Calculated properties

- CuCoHf2Ge2 (11-20) (R3m), film thickness 4.1 Å: r2SCAN (remark: doubtful: it includes the strain energy of another functional's geometry) surface energy 2.03 J/m2
- tetragonal strontium titanium trioxide: r2SCAN mean electronic relative permittivity 5.652, long-wavelength refractive index (mean over directions) 2.377; vs observed: SrTiO3 (Pm-3m): electronic permittivity 6.2 (from n squared); SrTiO3 (phase not stated): refractive index 2.38 (4.2 to 300 K)
- TiHf2CN2 (P3m1), neutral vacancy on the Hf sublattice (V_Hf) (next to 3 C and 3 N), 24-atom cell, μi = μi(pure element): PET-OMat-S (machine-learned potential) formation energy 4.51 eV
- molybdenum mononitride (P6_3/mmc): PBEsol density of states within about 0.2 eV of the Fermi level 0.374 states/eV per atom
- Al2AsSb (P3m1): PBEsol calculated band gap 0.28 eV
- VTiGe2Si2 (F222): PBEsol lattice constant a 4.768 Å, lattice constant b 8.226 Å, lattice constant c 8.531 Å, density 5.960 g/cm³, mean distance to the nearest neighbour 2.532 Å, shortest distance between two atoms 2.526 Å
- AlGa3As3Sb (Cm): PBEsol lattice constant a 13.60 Å, lattice constant b 4.100 Å, lattice constant c 7.100 Å, density 4.965 g/cm³, mean distance to the nearest neighbour 2.481 Å, β of the conventional cell 100.0 °
- Al4PAs3 (Cm), neutral antisite Al on the P sublattice (Al_P) (site 2 of 2), 32-atom simulation cell: PBE (remark: doubtful: the moment doesn't fit the electron count, so bands are partly filled on this k-mesh) net spin moment of the cell 1.327 μB, largest spin moment on one atom 0.104 μB
- AlGa3N4 (11-20) (P3m1), film thickness 6.3 Å: rev-vdW-DF2 ionization energy 6.11 eV
- Fe2Mn (I4/mmm), (001) surface, 15.9 Å film: PBEsol (remark: doubtful) density of states within about 0.2 eV of the Fermi level 1.175 states/eV per atom, spin polarisation near the Fermi level -8.98 %, largest spin moment on one atom 2.096 μB
- L11 PtCo (10-10) (R-3m), film thickness 4.6 Å: PBEsol net magnetic moment 1.20 μB/atom
- 1T-stannic selenide, 2D slab, 1-layer-thick film: HSE06@PBE calculated smallest direct gap 1.755 eV; vs observed: bulk SnSe2 (CdI2 type, P-3m1): smallest direct gap 1.97 eV (single crystal, 77 K, allowed direct transitions, optical absorption edge)